When Co2IrTa (No. 119) is calculated with r2SCAN, the density of states at the Fermi energy including spin-orbit interaction is 0.77 per eV per atom and the cohesion energy calculated with SO coupling is 6.07 eV per atom.